DFT results

thermal ALD of Ir on Ir(111) using IrCl(CO)3 and H2O2, doses: 10 Pa for 2 s then 100 Pa for 10 s, with 5 s purges
functional: a mean-field microkinetic model on rev-vdW-DF2 (worse than guessing on published processes)
remark: this model missed its lab check; the model has no sink for the precursor's carbon, so any that stays limits growth; no growth of Ir, with solid IrO2 favoured; that may be false, as this functional puts deposition too far uphill
net areal density of Ir atoms added per cycle at 100 °C: 0.00 atoms/nm²

IrSi growth on Si-terminated IrSi(011) (unit cell with b < a < c) by thermal ALD with IrF6 dosed first and SiH2I2 second, doses: 10 Pa for 2 s then 100 Pa for 10 s, with 5 s purges
functional: a mean-field microkinetic model on r2SCAN+rVV10//rev-vdW-DF2 (worse than guessing on published processes)
remark: this model missed its lab check; depends on steps whose barriers are unknown; some by-products' volatility is assumed; saturation is unsure, as dense layers rebuild the surface; self-limited growth; the amount may depend on the film's assumed reach
net areal density of Ir atoms added per cycle at 100 °C: 2.4 atoms/nm²
net areal density of Si atoms added per cycle at 100 °C: 3.4 atoms/nm²